| formula | space group | functional | result |
|---|---|---|---|
| Ca2Rh2GaSn3 | Cm | r2SCAN meta-GGA | interband ε2 (0.5 eV) 53; interband ε2 (0.75 eV) 36; interband ε2 (1 eV) 25; interband ε2 (1.25 eV) 20; interband ε2 (1.5 eV) 17; interband ε2 (2 eV) 12 |
| Mn2 Se4 Zn1 | Fd-3m, No. 227 | r2SCAN meta-GGA | interband ε2 (3 eV) 5.2; interband ε2 (5 eV) 5.3 |
| Ag1 Ca2 Ga6 Sn1 | P-4m2, No. 115 | r2SCAN meta-GGA | interband ε2 (3 eV) 19; interband ε2 (5 eV) 5.7 |
| Co1 Ru1 Sc1 Zr1 | F-43m, No. 216 | r2SCAN meta-GGA | interband ε2 (0.5 eV) 20; interband ε2 (0.75 eV) 35; interband ε2 (1 eV) 25; interband ε2 (1.25 eV) 22; interband ε2 (1.5 eV) 22; interband ε2 (2 eV) 21 |
| La2 Mg3 Y1 | P4/mmm, No. 123 | r2SCAN meta-GGA | interband ε2 (3 eV) 9.7; interband ε2 (5 eV) 4.6 |
| Ga4 Ir1 Pt1 Y2 | Amm2, No. 38 | r2SCAN meta-GGA | interband ε2 (3 eV) 14; interband ε2 (5 eV) 10 |
| La2AuZn3 | Pmm2 | r2SCAN meta-GGA | interband ε2 (3 eV) 6.2; interband ε2 (5 eV) 7.1 |
| Ca1 In1 Y1 | P3m1, No. 156 | r2SCAN meta-GGA | interband ε2 (3 eV) 8.3; interband ε2 (5 eV) 5.0 |
| CaIr4B4 | P42/nmc | r2SCAN meta-GGA | interband ε2 (0.5 eV) 35; interband ε2 (0.75 eV) 29; interband ε2 (1 eV) 21; interband ε2 (1.25 eV) 19; interband ε2 (1.5 eV) 24; interband ε2 (2 eV) 23 |
| Co4 Ge12 Ho7 In1 | P4/m, No. 83 | r2SCAN meta-GGA | interband ε2 (3 eV) 17; interband ε2 (5 eV) 12 |
| Sr2GaSnBi | Pmmn | r²SCAN+rVV10 | interband ε2 (3 eV) 13; interband ε2 (5 eV) 7.7 |
| B2 Mg1 Rh3 | P6/mmm, No. 191 | r2SCAN meta-GGA | interband ε2 (3 eV) 9.0; interband ε2 (5 eV) 7.5 |
| Mg4 Ni1 Rh3 | R-3m, No. 166 | r2SCAN meta-GGA | interband ε2 (0.5 eV) 30; interband ε2 (0.75 eV) 20; interband ε2 (1 eV) 13; interband ε2 (1.25 eV) 13; interband ε2 (1.5 eV) 19; interband ε2 (2 eV) 15 |
| Au3 Nb12 Ru1 | Pmmm, No. 47 | r2SCAN meta-GGA | interband ε2 (0.5 eV) 137; interband ε2 (0.75 eV) 91; interband ε2 (1 eV) 66; interband ε2 (1.25 eV) 53; interband ε2 (1.5 eV) 44; interband ε2 (2 eV) 34 |
| Au4 Fe1 | I4/mmm, No. 139 | r2SCAN meta-GGA | interband ε2 (3 eV) 10; interband ε2 (5 eV) 5.7 |
| Ag1 Al2 Ti1 | P4/mmm, No. 123 | r2SCAN meta-GGA | interband ε2 (3 eV) 13; interband ε2 (5 eV) 12 |
| La3 Pd8 Sr1 | P3m1, No. 156 | r2SCAN meta-GGA | interband ε2 (0.5 eV) 64; interband ε2 (0.75 eV) 42; interband ε2 (1 eV) 31; interband ε2 (1.25 eV) 31; interband ε2 (1.5 eV) 27; interband ε2 (2 eV) 21 |
| Ti2 Zr1 | Cmcm, No. 63 | r2SCAN meta-GGA | interband ε2 (0.5 eV) 60; interband ε2 (0.75 eV) 61; interband ε2 (1 eV) 53; interband ε2 (1.25 eV) 39; interband ε2 (1.5 eV) 31; interband ε2 (2 eV) 27 |
| YbAl2Ge2 | P-3m1 | r2SCAN meta-GGA | interband ε2 (0.5 eV) 17; interband ε2 (0.75 eV) 12; interband ε2 (1 eV) 10; interband ε2 (1.25 eV) 7.6; interband ε2 (1.5 eV) 6.8; interband ε2 (2 eV) 12 |
| Au1 Nb2 Zr2 | I4/mmm, No. 139 | r2SCAN meta-GGA | interband ε2 (3 eV) 15; interband ε2 (5 eV) 14 |
| Au1 Cu3 Sc4 | Pmmm, No. 47 | r2SCAN meta-GGA | interband ε2 (3 eV) 7.5; interband ε2 (5 eV) 9.4 |
| Ag3 Ga8 Mg3 | Immm, No. 71 | r2SCAN meta-GGA | interband ε2 (0.5 eV) 57; interband ε2 (0.75 eV) 52; interband ε2 (1 eV) 53; interband ε2 (1.25 eV) 48; interband ε2 (1.5 eV) 49; interband ε2 (2 eV) 42 |
| Sr2Zn4In3Ge | P-4m2 | r2SCAN meta-GGA | interband ε2 (0.5 eV) 76; interband ε2 (0.75 eV) 41; interband ε2 (1 eV) 23; interband ε2 (1.25 eV) 22; interband ε2 (1.5 eV) 16; interband ε2 (2 eV) 18 |
| P5 Zn6 | R-3c, No. 167 | r2SCAN meta-GGA | interband ε2 (3 eV) 14; interband ε2 (5 eV) 13 |